First-principles data

At the GW (G0W0@PBE) level, ordered Cd2Ge0.5Si0.5O4 [P2/m] (+2.4% biaxial strain in the (010) plane, other dimensions held) shows a calculated VBM–CBM gap of 1.31 eV.
At the r²SCAN level, Al2W2Ti [P4/mbm] shows a calculated VBM–CBM gap of 0.00 eV.
According to AM05, PbAuSb [F-43m] has a calculated VBM–CBM gap of 0.00 eV.
At the HSE level, Ta2Co2AlAs [Pmn21] shows a calculated VBM–CBM gap of 1.30 eV.
At the vdW-DF3-opt1 level, ZnCaSeTe [R3m] (remark: doubtful: the gap is so narrow that the bands may be crossed or inverted) shows a calculated VBM–CBM gap of 0.09 eV.
According to B3LYP, ordered Mg0.25Hg0.5Zn0.25Te [Pmm2] (-3% uniaxial strain along [001]) has a calculated VBM–CBM gap of 1.44 eV.
At the GGA-PBEsol level, LaSb [Pm-3m] (on the lattice of LaAs) shows a calculated VBM–CBM gap of 0.00 eV. Measurements on unstrained LaSb (NaCl type, Fm-3m) find a band gap of 0 eV (a metal, no gap).
At the r²SCAN level, FeZnZr2O6 [R3] shows a calculated VBM–CBM gap of 0.74 eV.
At the MVS level, NbTi7S8 [P-6m2] shows a calculated VBM–CBM gap of 0.00 eV.
According to HSE, VScNO [P4/mmm] (on the lattice of LuVNO) has a calculated VBM–CBM gap of 1.66 eV.
According to HSE, Co3TaB2 [P6/mmm] has a calculated VBM–CBM gap of 0.00 eV.
At the HISS level, ordered Cd0.625Hg0.375Se0.75Te0.25 [R3m] (-1.5% uniaxial strain along [1-100]) shows a calculated VBM–CBM gap of 0.47 eV.